Simulation summary

| Compound | Symmetry | Case | Method | Remark | Result |
|---|---|---|---|---|---|
| Cd2AsBr | P3m1 | (11-20) surface, 6.7 Å film | PBE | - | CBM depth below vacuum 4.2 eV |
| BiSbTe3 | R3m | 2D sheet, 1 layer thick | r2SCAN+D4 | doubtful | VBM depth below vacuum 5.3 eV |
| zinc silicon nitride(11-20) surface | P3m1 | 9.1 Å slab | MACE-MPA-0 (machine-learned potential) | - | specific surface energy 0.9 J/m2 |
| ferroelectric LiNbO3 | R3c | (11-20) surface, 5.2 Å film | HSE06@PBE | - | VBM depth below vacuum 7.9 eV |
| hexagonal vanadium disilicide | - | - | WC | - | density of states N(E) averaged over approximately E_F ± 0.4 eV 0.461 states/eV per atom |
| TlInBi2(100) surface | Pmma | 9.7 Å slab | PBEsol | - | specific surface energy 0.4 J/m2 |
| Zr2N | P42/mnm | - | LDA | - | density of states N(E) averaged over approximately E_F ± 0.4 eV 0.536 states/eV per atom |
| cesium hexachlorogermanate | Fm-3m | neutral vacant Ge site (Vac_Ge), 36 atoms per supercell, pure elements as reference | PBEsol | - | formation enthalpy 7.0 eV |